DFT results

crystal & symmetry & case & theory & remark & surface energy [J/m^2] & measured \\
\hline
kilchoanite (tricalcium disilicate) & - & (201) surface plane & r2SCAN meta-GGA & may be polar & 1.35 & - \\
calcium ferrite-type MgAl2O4 & Pnma & (001) surface & r2SCAN meta-GGA & - & 1.18 & MgAl2O4 (spinel, Fd-3m): mean surface energy 1.8 J/m² (surface enthalpy, average over faces, derived indirectly, oxide melt solution calorimetry) \\
ErAgTe$_2$ & P$\bar{4}$2$_1$m & (102) surface plane & r²SCAN+rVV10 & - & 0.60 & - \\
Li$_2$Ga$_7$ & R3m & (11$\bar{2}$0) surface plane & r2SCAN meta-GGA & - & 0.91 & - \\
AgSn$_4$Se$_5$ & I4/m & (100) surface plane & r²SCAN+rVV10 & - & 0.40 & - \\
NiAs-type barium oxide & - & (10$\bar{1}$0) surface plane & r2SCAN meta-GGA & - & 0.70 & - \\
Ba$_8$In$_8$O$_{19}$ & Cm & (130) surface plane & r2SCAN meta-GGA & may be polar & 1.02 & - \\
Fe3Zn10 & Fmm2 & (001) surface & r2SCAN meta-GGA & - & 1.47 & - \\
Zr$_3$Mn$_4$Ge$_4$ & Immm & (110) surface plane & r2SCAN meta-GGA & - & 1.72 & - \\
Ag$_2$SiSe$_3$ & Cc & (010) surface plane & r2SCAN meta-GGA & - & 0.39 & - \\
orthorhombic bismuth manganite & - & (101) surface plane & r²SCAN+rVV10 & - & 0.99 & - \\
cubic trivanadium silicide & - & (110) surface plane & r2SCAN meta-GGA & - & 2.65 & - \\
BaPdGa & P2$_1$3 & (201) surface plane & r2SCAN meta-GGA & - & 0.71 & - \\
Sc$_4$O$_4$TeS$_2$ & Amm2 & (001) surface plane & r2SCAN meta-GGA & - & 0.47 & - \\
Fe$_6$Ge$_5$ & C2/m & (001) surface plane & r2SCAN meta-GGA & - & 1.29 & - \\
BiGaO3 & Pcca & (101) surface & r²SCAN+rVV10 & - & 0.90 & - \\